Computed values

Al2 C4 Ta1 Ti5 (P-3m1), neutral Ti vacancy (V_Ti) (site 3 of 3), periodic cell with 48 atoms by GGA-PBEsol -> D(E) averaged from about 0.4 eV below to about 0.4 eV above EF 0.377 states/eV per atom
RhPdO2 delafossite, neutral O vacancy (V_O), periodic cell with 28 atoms by HSE12s -> D(E) averaged from about 0.4 eV below to about 0.4 eV above EF 0.104 states/eV per atom